Computed values

HSE06 gives cubic Ge1 Mo2 Si1 V12 (Fm-3) a computed energy gap of 0.00 eV.